Computed values

## Ti2MoGe2Si4 [C222], (001)-oriented surface, film 6.5 angstroms in thickness
hybrid DFT (HSE06) results
work function: 3.76 eV